{"formula": "the gas-phase reaction Mo(CO)5 + SiH3NHSiH3 → MoH(N(SiH3)2)(CO)5", "case": "second reactant: a molecular model of an imide bridge; surface modeled: silicon nitride", "xc": "ωB97X-D3(BJ)", "remark": "the product's new H bridges the metal and a ligand's carbon", "internuclear distance R(H-N) of the ruptured bond in the reaction product [angstrom]": 2.63, "Mayer bond order of the broken H-N bond in the product": 0.05, "Mo-H distance in the product (new bond) [angstrom]": 1.78, "Mayer bond order of the new Mo-H bond in the product": 0.53, "Mo-N distance in the product (new bond) [angstrom]": 2.15, "Mayer bond order of the new Mo-N bond in the product": 0.62}
{"formula": "F⁻-induced rupture of the Si–Si bond in the model silicon cluster Si(SiH3)F2-SiH3 in water with NH4⁺ present", "case": "3 further explicit waters, etchant at 1 mol/L, its parts already together, associative path", "xc": "DLPNO-CCSD(T)/CBS//B3LYP-D4 plus ωB97M-V/SMD solvation", "remark": "this method missed its lab check; no saddle was found, so a constrained structure stands in for it", "ΔG‡(TS1) vs. separated reactants (Si–F formation, 25 °C) [kJ mol⁻¹]": 30.2}
{"formula": "(111)-oriented aluminum with a clean surface", "case": "etch step NF3(g) → F (on 1 Al) + NF2 (on 2 Al) (NF3 breaking its N-F bond), 1.10 nm² cell", "xc": "rev-vdW-DF2//r2SCAN+rVV10", "remark": "not checked against measurements", "adsorption energy of the reactant in the initial state, negative when bound [eV]": -0.11, "ΔE from the separated reactants to the product [eV]": -3.94}
{"formula": "Se–Se pair (neutral atoms, isolated)", "case": "lowest electronic state found, relative to the separate atoms", "xc": "scalar-relativistic Hartree-Fock", "remark": "not checked against measurements", "interaction energy at a separation of 1.2 Å [eV]": 58.77, "interaction energy at a separation of 1.3 Å [eV]": 37.95, "interaction energy at a separation of 1.4 Å [eV]": 23.77, "interaction energy at a separation of 1.5 Å [eV]": 14.21, "interaction energy at a separation of 1.6 Å [eV]": 7.863, "interaction energy at a separation of 1.8 Å [eV]": 1.205}
{"formula": "the gas-phase dissociative ionization e⁻ + Si(SiH3)F3 → Si(SiH3)F2 + F⁺ + 2 e⁻", "xc": "ωB97M-V//ωB97X-D3(BJ)", "remark": "not checked against measurements", "thermochemical threshold at 0 K [eV]": 24.26}
{"formula": "N on O's site in amorphous In-Ga-Zn oxide (In:Ga:Zn = 1:1:2)", "case": "at an O site originally bonded to Ga at 1.90 Å, Zn at 2.08 Å, In at 2.09 Å, Zn at 2.25 Å, Fermi level at the conduction band minimum, against ½N2 and ½O2", "xc": "HSE06 (relaxed in HSE06)", "remark": "a learned potential made the glass; not checked against measurements, and a related check on crystals missed; one site in one model", "E_f (q = +1) [eV]": 6.11, "E_f (q = 0) [eV]": 4.63, "E_f (q = -1) [eV]": 3.06}
{"formula": "CCHCHCHCC* → CHCHCHC* + C2* on Al-terminated RuAl(100)", "xc": "RPBE//rev-vdW-DF2", "remark": "not checked against measurements", "ΔEr (each adsorbed species calculated separately) [eV]": 0.39}
{"formula": "a-In–Ga–Zn–O with cation ratio In:Ga:Zn = 1:1:4", "case": "Zn atom (neighbours O at 1.95, 1.98, 2.08 and 2.18 Å; H at 1.73 Å; nearest metal Zn at 3.06 Å; 1.73 Å from the defect) at interstitial H (charge 0; as H on metal; nearest metals Zn at 1.7 Å, Zn at 2.0 Å, Zn at 3.0 Å, Zn at 3.2 Å and In at 3.3 Å)", "xc": "HSE06 on r2SCAN geometries", "remark": "a learned potential made the glass; the structure isn't a minimum in HSE06; the isotropic part lacks core polarization; this form is never the stable one in HSE06", "zinc-67 isotropic hyperfine constant [MHz]": -70.9, "⁶⁷Zn hyperfine tensor eigenvalue closest to zero [MHz]": -51.2, "principal ⁶⁷Zn hyperfine coupling constant of intermediate magnitude [MHz]": -71.3, "largest-magnitude principal value of the ⁶⁷Zn hyperfine tensor [MHz]": -90.0}